Computed values

At the r2SCAN+rVV10 level, the neutral Se vacancy (V_Se) in Mo3S7SeTa (space group P3m1, no. 156) (48-atom cell) shows a density of states N(E) averaged over approximately EF ± 0.4 eV of 0.224 states/eV per atom.

At the SG4 level, a Zn substitutional on Pt (Zn_Pt) in GaNiPt2 (space group P4/mmm, no. 123) (1 in 16) shows a density of states N(E) averaged over approximately EF ± 0.4 eV of 0.756 states/eV per atom.

At the r2SCAN meta-GGA level, AlGaTi (space group I41/amd, no. 141) shows a density of states N(E) averaged over approximately EF ± 0.4 eV of 0.411 states/eV per atom.

According to MS-B86bl, Fe3V (space group Fmmm, no. 69) (remark: doubtful) has a density of states N(E) averaged over approximately EF ± 0.4 eV of 0.608 states/eV per atom, a degree of spin polarisation around EF of -41.76 % and a maximum atom-resolved spin moment of 2.500 Bohr magnetons.

At the MS-B86bl level, a Li substitutional on Al (Li_Al) in CsCl-type AlRu (1 in 16) shows a density of states N(E) averaged over approximately EF ± 0.4 eV of 0.813 states/eV per atom.

At the r2SCAN+SOC level, a Li substitutional on Pd (Li_Pd) (site 6 of 7) in B2Pd13 (space group P-1, no. 2) (1 in 26) shows a density of states N(E) averaged over approximately EF ± 0.4 eV of 0.777 states/eV per atom.

At the r2SCAN meta-GGA level, Ni substituting for Co in HfFeCo4 (space group F-43m) (1 in 16) shows a density of states N(E) averaged over approximately EF ± 0.4 eV of 0.930 states/eV per atom, a degree of spin polarisation around EF of -57.26 %, a total spin moment per cell of 33.85 Bohr magnetons and a maximum atom-resolved spin moment of 3.106 Bohr magnetons.

According to DFT (PBEsol), an As substitutional on Ge (As_Ge) in Ga2GeSiSr3 (space group C2, no. 5) (1 in 5) has a density of states N(E) averaged over approximately EF ± 0.4 eV of 0.349 states/eV per atom.

At the r2SCAN meta-GGA level, Br2I4K2Nb (space group C2/m, no. 12) shows a density of states N(E) averaged over approximately EF ± 0.4 eV of 0.749 states/eV per atom.

At the r2SCAN meta-GGA level, a Se substitutional on S (Se_S) (next to 6 Hf) in CHfSZr (space group P-6m2, no. 187) (1 in 8) shows a density of states N(E) averaged over approximately EF ± 0.4 eV of 0.212 states/eV per atom.

According to SOGGA, a Mo substitutional on Pt (Mo_Pt) in orthorhombic PtSi (space group Pnma, no. 62) (1 in 16) has a density of states N(E) averaged over approximately EF ± 0.4 eV of 0.258 states/eV per atom.

At the LAK level, the neutral P vacancy (V_P) in InPPt4 (space group P4/mmm, no. 123) (24-atom cell) shows a density of states N(E) averaged over approximately EF ± 0.4 eV of 0.378 states/eV per atom.